Simulation summary

amorphous In-Ga-Zn oxide (In:Ga:Zn = 2:1:3), In atom (with a share of the trapped electrons; neighbours O at 2.16, 2.20, 2.25 and 2.29 Å; nearest metal Ga at 2.70 Å; 5.56 Å from the defect) at an O vacancy holding one H (charge -1; as H on metal; the missing O was bonded to 2 In, 1 Ga and 1 Zn; nearest metals In at 2.0 Å, In at 2.2 Å, Zn at 2.5 Å, Ga at 3.0 Å and Zn at 3.1 Å)
functional: DFT-r2SCAN
remark: not checked against measurements; a learned potential made the glass; metals trap two of the electrons, and in HSE06 such forms are almost never as stable as charge +1; without the cell's charged background, about 0.2 eV higher per unit of positive charge; with the core hole its sign may differ
initial-state In 1s core-level binding energy shift relative to the In average in the defect-free film: 0.17 eV
initial-state chemical shift of the In 1s XPS binding energy from the same atom's defect-free value: -0.57 eV

a-In–Ga–Zn–O with cation ratio In:Ga:Zn = 10:1:1, In atom (bonded to 5 O; 2.64 Å from the defect) at interstitial H (charge +1; as a hydroxyl; nearest metals In at 2.6 Å, Ga at 2.7 Å, In at 2.7 Å, In at 3.3 Å and In at 3.4 Å)
functional: DFT-r2SCAN
remark: not checked against measurements; a learned potential made the glass; includes a lasting rearrangement of the glass; without the cell's charged background, about 0.2 eV higher per unit of positive charge; with the core hole its sign may differ
initial-state In 1s core-level binding energy shift relative to the In average in the defect-free film: 0.21 eV
initial-state chemical shift of the In 1s XPS binding energy from the same atom's defect-free value: 0.15 eV